DFT results

[optB88-vdW//rev-vdW-DF2] the reaction CH3CH2I* → CH3CHI* + H* on Ir(111) precovered with 1.9 (EtCp) per nm², 1.61 nm² cell (remark: the same calculation in rev-vdW-DF2 missed its lab check on clean surfaces' barriers; a reactant or product has no intact minimum): activation barrier from the adsorbed reactant = 1.13 eV
[RPBE//rev-vdW-DF2] reaction Rh(C2H4)2(Cp)* → Rh(C2H4)(Cp)* + C2H4* on Rh(100) (remark: an adsorbate's ring lies on the surface, and has nearly left its metal; an earlier saddle may be higher): activation barrier from the adsorbed reactant = 0.23 eV
[optB88-vdW//rev-vdW-DF2] reaction MoO2(acac)2* → MoO(acac)2* + O* on Mo(110) precovered with 4.6 NH per nm², 1.75 nm² cell, acac: acetylacetonate (remark: the same calculation in rev-vdW-DF2 missed its lab check on clean surfaces' barriers; the barrier may be too high, as the path starts above the reactants' lowest state; the layer rearranges into a higher form than its reference, and a lower one may exist): activation barrier from the adsorbed reactant = 0.54 eV, energy of the transition state relative to the gas-phase reactant = -4.96 eV
[rev-vdW-DF2] the reaction CH2CNH* → CH2CN* + H* on Hf/N-terminated HfN(100) (remark: this method missed its lab check): activation barrier from the adsorbed reactant = 1.12 eV, energy of the transition state relative to the gas-phase reactant = -1.40 eV
[optB88-vdW//rev-vdW-DF2] the reaction CO2* → CO* + O* on Ni-terminated δ-Ni2Si(100) (axes b < a < c) precovered with 5.7 CO per nm², 1.05 nm² cell (remark: the same calculation in rev-vdW-DF2 missed its lab check on clean surfaces' barriers; the layer rearranges into a higher form than its reference, and a lower one may exist): activation barrier from the adsorbed reactant = 0.72 eV, reverse activation barrier from the separately adsorbed products = 1.42 eV, energy of the transition state relative to the gas-phase reactant = 0.37 eV
[r2SCAN+rVV10//rev-vdW-DF2] surface decomposition of CH2C* to CHC* + H* on the Al termination of Ni2Al3(10-11) (remark: the same calculation in rev-vdW-DF2 missed its lab check): activation barrier from the adsorbed reactant = 1.64 eV
[r2SCAN+rVV10//rev-vdW-DF2] Al–ligand bond scission in Al(CH3CH(CH2)CH3)Cl* yielding AlCl* and CH3CH(CH2)CH3* on the Al/Ru-terminated (110) surface of RuAl (remark: the same calculation in rev-vdW-DF2 missed its lab check; the slab's lower magnetic state isn't used): activation barrier from the adsorbed reactant = 0.24 eV
[RPBE//rev-vdW-DF2] the reaction SiHBr2* → SiHBr* + Br* on Si-terminated hexagonal MoSi2(10-11) (remark: the surface itself rearranges; a bond is so stretched that an adsorbate may be little more than its pieces; the path may not begin at the reactant's pose): activation barrier from the adsorbed reactant = 0.29 eV
[optB88-vdW//rev-vdW-DF2] the reaction Si3H8* → SiH3SiH2SiH2* + H* on Si-terminated C54-TiSi2(111) precovered with 3.9 (Cp) per nm², 1.82 nm² cell (remark: the same calculation in rev-vdW-DF2 missed its lab check on clean surfaces' barriers; it may split as it lands; the layer has a lower arrangement that the search missed; the barrier may be too high, as the path starts above the reactants' lowest state; the barrier may be too low, as DFT didn't follow the whole path): activation barrier from the adsorbed reactant = 1.79 eV
[RPBE//rev-vdW-DF2] the reaction Ru(dmpd)2* → Ru(CH3C(CH)CHC(CH2)CH3)(dmpd)* + H* on Ru(0001) precovered with 7.5 O per nm², 1.59 nm² cell, dmpd: 2,4-dimethylpentadienyl (remark: the reactant is unbound in this method, so this means little): activation barrier from the adsorbed reactant = 1.22 eV
[r2SCAN+rVV10//rev-vdW-DF2] bond scission of adsorbed Al(CH2CHCH2)(C2H5) that gives Al(CH2CHCH2)* and C2H5* on the Al-terminated (100) surface of NiAl (remark: the same calculation in rev-vdW-DF2 missed its lab check; the barrier may be far too high, as the path may not begin at the reactant's lowest pose): activation barrier from the adsorbed reactant = 1.04 eV
[RPBE//rev-vdW-DF2] reaction Al(CH3CH(CH2)CH3)2(Cp)* → Al(CH3CH(CH2)CH3)(Cp)* + CH3CH(CH2)CH3* on Al/Cu-terminated θ-CuAl2(101) (remark: the reactant is unbound in this method, so this means little): activation barrier from the adsorbed reactant = 0.56 eV
[optB88-vdW//rev-vdW-DF2] reaction Al(C2H5)3* → Al(C2H5)2* + C2H5* on Al/Sc-terminated Al3Sc(111) precovered with 2.5 Me-amd per nm², 2.03 nm² cell, Me-amd: N,N'-dimethylacetamidinate (remark: the same calculation in rev-vdW-DF2 missed its lab check on clean surfaces' barriers; the layer rearranges into a higher form than its reference, and a lower one may exist): activation barrier from the adsorbed reactant = 0.92 eV, energy of the transition state relative to the gas-phase reactant = -0.18 eV
[rev-vdW-DF2] SiH3Cl* → SiH3* + Cl* over Si-terminated Mo3Si(110) in the presence of 3.7 PF3 per nm², 1.35 nm² surface supercell (remark: this method missed its lab check on clean surfaces' barriers; the layer rearranges into a higher form than its reference, and a lower one may exist): activation barrier from the adsorbed reactant = 0.40 eV, reverse activation barrier from the separately adsorbed products = 0.43 eV, energy of the transition state relative to the gas-phase reactant = -0.50 eV, energy of the transition state less that on the clean surface, both relative to the gas = 0.86 eV
[r2SCAN+rVV10//rev-vdW-DF2] reaction Ni(dmap)2* → Ni(CH3N(CH3)CH2C(CH3)O)(dmap)* + H* on Ni/Si-terminated NiSi(111) precovered with 3.9 CH3 per nm², 1.54 nm² cell, dmap: 1-dimethylamino-2-propoxide (remark: the same calculation in rev-vdW-DF2 missed its lab check on clean surfaces' barriers; a bond is so stretched that an adsorbate may be little more than its pieces; the barrier may be far too high, as the path may not begin at the reactant's lowest pose; the layer rearranges into a higher form than its reference, and a lower one may exist): activation barrier from the adsorbed reactant = 3.45 eV
[optB88-vdW//rev-vdW-DF2] reaction Al(CH3CH(CH2)CH3)Cl2* → Al(CH3CH(CH2)CH3)Cl* + Cl* on Al/Cu-terminated η2-CuAl(001) (axes b < c < a) (remark: the same calculation in rev-vdW-DF2 missed its lab check): activation barrier from the adsorbed reactant = 0.58 eV, energy of the transition state relative to the gas-phase reactant = -1.76 eV
[r2SCAN+rVV10//rev-vdW-DF2] reaction Si3H8* → SiH3SiHSiH3* + H* on Ru/Si-terminated CsCl-type RuSi(110) with 3.1 PF3 per nm² preadsorbed, 0.97 nm² surface supercell (remark: the same calculation in rev-vdW-DF2 missed its lab check on clean surfaces' barriers; an adsorbate has partly split; it may split as it lands): activation barrier from the adsorbed reactant = 0.68 eV
[rev-vdW-DF2] SiH3N(CH3)2* → N(CH3)2* + SiH3* on CoSi2(111) with Si termination and a CO precoverage of 3.6 per nm², 1.12 nm² surface supercell (remark: this method missed its lab check on clean surfaces' barriers; a lower path may have been missed): activation barrier from the adsorbed reactant = 0.70 eV
[r2SCAN+rVV10//rev-vdW-DF2] the reaction Pt(CH3)2(CO)2* → Pt(CH3)2(CO)* + CO* on Si-terminated PtSi(011) (axes b < a < c) precovered with 3.8 N(CH3)2 per nm², 1.58 nm² cell (remark: the same calculation in rev-vdW-DF2 missed its lab check on clean surfaces' barriers): activation barrier from the adsorbed reactant = 0.48 eV, energy of the transition state relative to the gas-phase reactant = -0.72 eV, energy of the transition state less that on the clean surface, both relative to the gas = 0.52 eV
[rev-vdW-DF2] reaction Ti(N(CH3)2)2Cl2* → Ti(N(CH3)2)2Cl* + Cl* on Si/Ti-terminated Ti5Si3(0001) (remark: this method missed its lab check; the program warned about an electronic state; the barrier may be far too high, as the path may not begin at the reactant's lowest pose; it probably has a faster way to split): activation barrier from the adsorbed reactant = 0.47 eV, energy of the transition state relative to the gas-phase reactant = -2.93 eV
[rev-vdW-DF2] TiI4* → TiI3* + I* over Al-terminated Al3Ti(110) in the presence of 5.7 C2H5 per nm², 1.4 nm² surface supercell (remark: this method missed its lab check on clean surfaces' barriers; the saddle has no imaginary mode on a rigid slab; the program warned about an electronic state; the layer rearranges into a higher form than its reference, and a lower one may exist): activation barrier from the adsorbed reactant = 1.03 eV, energy of the transition state relative to the gas-phase reactant = 0.55 eV
[RPBE//rev-vdW-DF2] CH2N* → CH2* + N* on Pt(111): activation barrier from the adsorbed reactant = 1.71 eV
[r2SCAN+rVV10//rev-vdW-DF2] reaction SiH3CH3* → CH3* + SiH3* on Si-terminated MnP-type RhSi(011) (axes b < a < c) precovered with 4.4 PF3 per nm², 1.58 nm² surface supercell (remark: the same calculation in rev-vdW-DF2 missed its lab check on clean surfaces' barriers; only an estimate, as no saddle converged): activation barrier from the adsorbed reactant = 2.32 eV, reverse activation barrier from the separately adsorbed products = 2.89 eV, energy of the transition state relative to the gas-phase reactant = 2.00 eV
[optB88-vdW//rev-vdW-DF2] the reaction TaBr* → Ta* + Br* on Al-terminated Al3Ta(110) precovered with 9.3 C per nm², 1.4 nm² cell (remark: the same calculation in rev-vdW-DF2 missed its lab check on clean surfaces' barriers; the surface itself rearranges; an adsorbed state may be short-lived; the layer has a lower arrangement that the search missed; the search may have missed a lower arrangement of the layer; may include a further rebuilding of the surface): activation barrier from the adsorbed reactant = 1.39 eV